{"compound": "Cl substituting for Co at the Σ3 (112)[1-10] symmetric tilt grain boundary in fluorite CoSi2", "system": "substituting for Co 1.2 Å from the boundary plane, one solute atom per 1.04 nm²", "method": "r²SCAN", "remark": "not checked against measurements", "segregation energy from a substitutional site in bulk CoSi2 (negative if bound) [eV]": -0.10}